Computed values

[r²SCAN+rVV10] one CO molecule on free-standing monolayer h-BN with a triangular nine-atom hole (six B and three N) whose 9 rim atoms each carry one H, at the transition state for passing through: minimum C(molecule)–N(membrane) separation = 3.09 Å, O-C bond length in the molecule = 1.138 Å, guest-induced pore widening (mean lateral shift of the nearest atoms away from the guest) = 0.06 Å, maximum displacement of the membrane atoms = 0.33 Å, substrate deformation energy = 0.06 eV, magnetic moment from the integrated net spin density = 0.00 μB